Computed values

WMoN2 (space group P63/mmc) | WC | DOS near EF (about ±0.4 eV) 0.370 states/eV per atom
cubic CdSe (space group F-43m) | PBEsol0 | calculated Eg 2.0 eV [lab value: band gap 1.7 eV (zincblende, 300 K)]
ScAlN2 (space group R-3m), (11-20) surface, 9.1 Å film | GGA-PBEsol | ionization potential 3.8 eV
Al2NP(11-20) surface (space group R3m), slab thickness = 5.2 Å | PBE+D3 | ionization potential 5.2 eV